Computed values

Compound, Symmetry, Method, Result
NaSn2SbCl8, P2/m, r²SCAN+rVV10, Cl 3p orbital occupancy per atom 5.5; band center ε_3p − E_VBM of occupied Cl states -3.21 eV
Cu4Au2Ga, Cmmm, DFT-r2SCAN, Ga 4p orbital occupancy per atom 2.7; centroid of the occupied Ga 4p PDOS (EF = 0) -4.40 eV
ScV5Ru6, Cmmm, DFT-r2SCAN, Sc 3d orbital occupancy per atom 1.9; centroid of the occupied Sc 3d PDOS (EF = 0) -2.84 eV; V 3d orbital occupancy per atom 3.7; centroid of the occupied V 3d PDOS (EF = 0) -2.71 eV; Ru 4d orbital occupancy per atom 7.3; centroid of the occupied Ru 4d PDOS (EF = 0) -3.34 eV
Ba2Co2P2N, C2/m, DFT-r2SCAN, N 2p orbital occupancy per atom 4.3; centroid of the occupied N 2p PDOS (EF = 0) -4.21 eV
Ti3Al2Sn, Cmmm, DFT-r2SCAN, Sn 5p orbital occupancy per atom 3.0; centroid of the occupied Sn 5p PDOS (EF = 0) -3.66 eV
CoCuGa2, P4/mmm, DFT-r2SCAN, Co 3d orbital occupancy per atom 8.0; centroid of the occupied Co 3d PDOS (EF = 0) -2.00 eV; Cu 3d orbital occupancy per atom 9.7; centroid of the occupied Cu 3d PDOS (EF = 0) -3.97 eV; Ga 4s orbital occupancy per atom 1.1; centroid of the occupied Ga 4s PDOS (EF = 0) -7.78 eV
Mn4AuAlC2, P-6m2, DFT-r2SCAN, C 2p orbital occupancy per atom 3.4; centroid of the occupied C 2p PDOS (EF = 0) -5.41 eV
Fr2NaInBi2, Ibam, r²SCAN+rVV10, In 5s orbital occupancy per atom 1.2; band center ε_5s − E_VBM of occupied In states -5.11 eV; In 5p orbital occupancy per atom 1.9; Bi 6s orbital occupancy per atom 1.7; band center ε_6s − E_VBM of occupied Bi states -10.15 eV; Bi 6p orbital occupancy per atom 4.1
Tl3BSeS2, P21/m, r²SCAN+rVV10, S 3p orbital occupancy per atom 4.5; band center ε_3p − E_VBM of occupied S states -2.70 eV
BaY4Au5, P4/mmm, DFT-r2SCAN, Ba 5p orbital occupancy per atom 6.0; centroid of the occupied Ba 5p PDOS (EF = 0) -14.19 eV; Y 4d orbital occupancy per atom 2.2; centroid of the occupied Y 4d PDOS (EF = 0) -2.62 eV; Au 5d orbital occupancy per atom 9.6; centroid of the occupied Au 5d PDOS (EF = 0) -4.95 eV
Ba3Au8Ga3, C2/m, DFT-r2SCAN, Ba 5p orbital occupancy per atom 6.0; centroid of the occupied Ba 5p PDOS (EF = 0) -13.69 eV; Au 5d orbital occupancy per atom 9.7; centroid of the occupied Au 5d PDOS (EF = 0) -4.63 eV; Ga 4s orbital occupancy per atom 1.5; centroid of the occupied Ga 4s PDOS (EF = 0) -6.24 eV
MnH2CPO6, C2/m, r²SCAN+U, Mn 3d orbital occupancy per atom 5.2; band center ε_3d − E_VBM of occupied Mn states -1.79 eV; H 1s orbital occupancy per atom 0.4; band center ε_1s − E_VBM of occupied H states -8.92 eV; C 2p orbital occupancy per atom 1.8; band center ε_2p − E_VBM of occupied C states -7.05 eV
La4RuPd2, C2/m, DFT-r2SCAN, Pd 4d orbital occupancy per atom 9.3; centroid of the occupied Pd 4d PDOS (EF = 0) -3.30 eV
AcGaS3, C2/m, r²SCAN+rVV10, Ga 4s orbital occupancy per atom 0.9; band center ε_4s − E_VBM of occupied Ga states -7.52 eV; Ga 4p orbital occupancy per atom 1.7; Ac 6d orbital occupancy per atom 1.7; Ac 5f orbital occupancy per atom 0.5; band center ε_5f − E_VBM of occupied Ac states -2.98 eV
BaCaAg2Bi2, P-3m1, r²SCAN+rVV10, Ba 5p orbital occupancy per atom 6.0; centroid of the occupied Ba 5p PDOS (EF = 0) -14.41 eV; Ag 4d orbital occupancy per atom 9.9; centroid of the occupied Ag 4d PDOS (EF = 0) -5.36 eV; Bi 6s orbital occupancy per atom 1.8; centroid of the occupied Bi 6s PDOS (EF = 0) -11.31 eV
C10H14Cl6Ga2S2, C2/c, r²SCAN+rVV10, Ga 4s orbital occupancy per atom 0.9; band center ε_4s − E_VBM of occupied Ga states -8.07 eV; Ga 4p orbital occupancy per atom 1.5; C 2p orbital occupancy per atom 3.2; H 1s orbital occupancy per atom 0.6; band center ε_1s − E_VBM of occupied H states -4.96 eV
VCrNiIr, Pmmm, DFT-r2SCAN, Ir 5d orbital occupancy per atom 8.0; centroid of the occupied Ir 5d PDOS (EF = 0) -3.59 eV
Ca3ScRh8, R3m, DFT-r2SCAN, Sc 3d orbital occupancy per atom 1.7; centroid of the occupied Sc 3d PDOS (EF = 0) -2.04 eV; Rh 4d orbital occupancy per atom 8.4; centroid of the occupied Rh 4d PDOS (EF = 0) -2.31 eV
ZnBeGe2N4, I-4, DFT-r2SCAN, Zn 3d orbital occupancy per atom 9.9; band center ε_3d − E_VBM of occupied Zn states -5.17 eV; Ge 4s orbital occupancy per atom 0.9; band center ε_4s − E_VBM of occupied Ge states -9.68 eV; Ge 4p orbital occupancy per atom 1.2; band center ε_4p − E_VBM of occupied Ge states -4.33 eV
Pd6CuSb, P4/mmm, DFT-r2SCAN, Sb 5p orbital occupancy per atom 3.0; centroid of the occupied Sb 5p PDOS (EF = 0) -4.86 eV
Mn5Pd6Ga, Immm, DFT-r2SCAN, Mn 3d orbital occupancy per atom 5.4; centroid of the occupied Mn 3d PDOS (EF = 0) -3.98 eV; Pd 4d orbital occupancy per atom 9.4; centroid of the occupied Pd 4d PDOS (EF = 0) -3.92 eV; Ga 4s orbital occupancy per atom 1.3; centroid of the occupied Ga 4s PDOS (EF = 0) -7.35 eV
Y6PtP2S3, C2/m, DFT-r2SCAN, Y 4d orbital occupancy per atom 2.0; Pt 5d orbital occupancy per atom 9.0; centroid of the occupied Pt 5d PDOS (EF = 0) -3.69 eV; P 3p orbital occupancy per atom 4.0; centroid of the occupied P 3p PDOS (EF = 0) -3.16 eV; S 3p orbital occupancy per atom 4.7
C14H12BrN5O2, P-1, r²SCAN+rVV10, N 2p orbital occupancy per atom 3.5; band center ε_2p − E_VBM of occupied N states -5.46 eV; Br 4p orbital occupancy per atom 5.7; band center ε_4p − E_VBM of occupied Br states -0.64 eV
Y3Cu2Ga, P-3m1, DFT-r2SCAN, Ga 4p orbital occupancy per atom 2.6; centroid of the occupied Ga 4p PDOS (EF = 0) -1.89 eV
Sr3CaPa2N6, C2/m, DFT-r2SCAN, Pa 6d orbital occupancy per atom 2.2; band center ε_6d − E_VBM of occupied Pa states -2.45 eV; Pa 5f orbital occupancy per atom 1.6; band center ε_5f − E_VBM of occupied Pa states -1.28 eV; N 2p orbital occupancy per atom 4.3; band center ε_2p − E_VBM of occupied N states -1.54 eV
Sr2Ir3AuGe4, P-4m2, DFT-r2SCAN, Ge 4p orbital occupancy per atom 3.0; centroid of the occupied Ge 4p PDOS (EF = 0) -3.73 eV
C22H24CdCl2N8O2S2, P-1, r²SCAN+rVV10, N 2p orbital occupancy per atom 3.3; band center ε_2p − E_VBM of occupied N states -4.75 eV; H 1s orbital occupancy per atom 0.7; band center ε_1s − E_VBM of occupied H states -5.54 eV; S 3p orbital occupancy per atom 3.7; band center ε_3p − E_VBM of occupied S states -3.81 eV
Na2InCl5, Cmcm, r²SCAN+rVV10, In 5s orbital occupancy per atom 0.8; band center ε_5s − E_VBM of occupied In states -5.92 eV; In 5p orbital occupancy per atom 1.4; Cl 3p orbital occupancy per atom 5.6; band center ε_3p − E_VBM of occupied Cl states -1.24 eV
Ta3Mo2Mn, Cmmm, DFT-r2SCAN, Ta 5d orbital occupancy per atom 3.9; centroid of the occupied Ta 5d PDOS (EF = 0) -2.30 eV; Mo 4d orbital occupancy per atom 5.4; centroid of the occupied Mo 4d PDOS (EF = 0) -2.17 eV; Mn 3d orbital occupancy per atom 5.9; centroid of the occupied Mn 3d PDOS (EF = 0) -1.55 eV
NbMnFeSi, F-43m, DFT-r2SCAN, Nb 4d orbital occupancy per atom 4.3; band center ε_4d − E_VBM of occupied Nb states -3.33 eV; Mn 3d orbital occupancy per atom 6.1; band center ε_3d − E_VBM of occupied Mn states -1.54 eV; Fe 3d orbital occupancy per atom 7.0; band center ε_3d − E_VBM of occupied Fe states -1.95 eV
Rb3Mo2Cl9, P6_3/mmc, r²SCAN+U+rVV10, Rb 4p orbital occupancy per atom 6.0; band center ε_4p − E_VBM of occupied Rb states -9.35 eV; Mo 4d orbital occupancy per atom 4.6; band center ε_4d − E_VBM of occupied Mo states -2.68 eV; Cl 3p orbital occupancy per atom 5.5; band center ε_3p − E_VBM of occupied Cl states -2.31 eV
Tl3BiSc2Se6, C2/m, r²SCAN+rVV10, Tl 6s orbital occupancy per atom 1.9; band center ε_6s − E_VBM of occupied Tl states -5.24 eV; Tl 6p orbital occupancy per atom 1.0; Bi 6s orbital occupancy per atom 2.0; band center ε_6s − E_VBM of occupied Bi states -10.89 eV; Bi 6p orbital occupancy per atom 2.3